compound, symmetry, functional, smallest direct gap from eigenvalue self-consistent GW0 [eV]
K₂SnP₂S₆, "P3̄, No. 147", evGW0 from r²SCAN, 1.86